DFT results

| crystal | symmetry | case | functional | remark | surface energy [J/m2] |
|---|---|---|---|---|---|
| (112̄0) TlO₃Cl surface | No. 160 | 8.9 Å film | GAM | doubtful: it includes the strain energy of another functional's geometry | 0.1 |
| (0 0 1) Y₂OS₂ surface | No. 14 | 10.1 Å film | r2SCAN+rVV10 | - | 1.0 |
| U2Ni2In | P4/mbm | (100) surface, 11.2 Å film | PET-OMat-S (machine-learned potential) | - | 1.4 |
| LaPdSn2 | Cmcm | (001) surface, 9.3 Å film | PBEsol | - | 0.9 |
| Mg₃BN₃ (magnesium boronitride) | No. 176 | (0001)-oriented surface, 6.7 Å film | r2SCAN+D4 | - | 0.9 |
| (0 0 1) Rh₄Fe surface | No. 139 | 9.2 Å film | BEEF-vdW | not the ground state; doubtful: it includes the strain energy of another functional's geometry | 2.4 |
| GdCd2 | P6/mmm | (11-20) surface, 7.4 Å film | PBEsol | - | 1.1 |
| (1 0 0) Cu₃Au₄ surface | No. 139 | 4.4 Å film | optPBE-vdW | doubtful: it includes the strain energy of another functional's geometry | 1.2 |
| (1 1 0) CrSc₂F₈ surface | No. 12 | 15.3 Å film | N12 | doubtful: it includes the strain energy of another functional's geometry | 0.5 |
| NbCo4Al5 | P4/mmm | (110) surface, 8.0 Å film | optB86b-vdW | doubtful: it includes the strain energy of another functional's geometry | 2.4 |
| (112̄0) VCrTlI₆ surface | No. 149 | 14.2 Å film | PBEsol | - | 0.2 |
| (1 1 0) ordered Ba₀.₅Sr₁.₅Zn surface | No. 99 | 5.5 Å film | PBEsol | - | 0.5 |